Computed values

TaTiSi2 (space group Immm) by PBEsol (remark: doubtful) → e-ph coupling constant 0.712
Sn2ZnNiO6 (space group R3) by PBEsol → Voigt–Reuss–Hill shear modulus 63.93 GPa, E_Hill 170.7 GPa, elastic tensor component C11 300.0 GPa, elastic tensor component C12 154.4 GPa, elastic tensor component C13 112.5 GPa, elastic tensor component C33 222.3 GPa
PtCu5 (space group P2/m) by r2SCAN → lattice constant a 3.683 Å, b-axis lattice constant 3.663 Å, c-axis length 5.709 Å, volumetric mass density 11.68 g/cm³, mean nearest-neighbour (NN) spacing 2.540 Å, Pt–neighbour distance averaged over the 12 closest atoms 2.601 Å
AgAlSiSe4 (space group I-4), +1% uniaxial strain along [001] by r2SCAN → lowest Γ-point phonon frequency excluding acoustic modes (imaginary reported as negative) 50.91 cm^-1, average electronic part of the relative permittivity 6.220, direction-averaged n(0) 2.494, Δn (n_e − n_o) -0.037
TaRb2Cl6 (space group Fm-3m) by HSE06 → average DOS within approximately ±0.2 eV of the Fermi level 1.003 states/eV per atom
ZrV4W (space group F-43m) by MACE-MPA-0 (machine-learned potential) → lowest Γ-point phonon frequency excluding acoustic modes (imaginary reported as negative) 113.7 cm^-1
AuPt5 (space group P4/mmm) by MACE-MPA-0 (machine-learned potential) → lowest Γ-point phonon frequency excluding acoustic modes (imaginary reported as negative) 43.01 cm^-1
LiYSn2 (space group I4/mmm) by r2SCAN → average DOS within approximately ±0.2 eV of the Fermi level 0.313 states/eV per atom, average Fermi velocity 6.849 10⁵ m/s, intraband plasma frequency ω_p (isotropic average) 4.499 eV, intraband plasma energy for polarisation parallel to the basal plane 4.865 eV, c-axis unscreened plasma energy 3.660 eV, ρ_0λ averaged over transport directions 19.90 10⁻¹⁶ Ω m²